RhCu2 (space group #164) by rSCAN → D(E) averaged from about 0.2 eV below to about 0.2 eV above EF 0.826 states/eV per atom, mean magnitude of the group velocity on the Fermi surface 3.775 10⁵ m/s
ScTiFe2Re2 (space group #44) by MACE-MPA-0 (machine-learned potential) → ΔEf -0.2 eV atom⁻¹
Bi4Te4SeS (space group #10) by r2SCAN+rVV10 → ΔEf -0.4 eV atom⁻¹
Ga5N4P (space group #160) by PET-MAD-S 1.6 (machine-learned potential) (remark: without LO-TO splitting) → highest optical phonon frequency at Γ 692 cm-1